1. InGaZnO<sub>4</sub> quenched into the amorphous state at 270 K ps⁻¹, O atom (bonded to 1 In, 1 Ga and 1 Zn; 2.28 Å from the defect) at an O vacancy holding two H (charge +2; as one H on metal and a hydroxyl; the missing O was bonded to 2 Ga and 1 Zn; nearest metals Ga at 1.8 Å, Zn at 1.9 Å, Ga at 2.4 Å, In at 2.8 Å and Zn at 3.6 Å): LAK on r²SCAN geometries (remark: such values missed their lab check; a learned potential made the glass; includes a lasting rearrangement of the glass) ¹⁷O QCC (C_Q) -4.24 MHz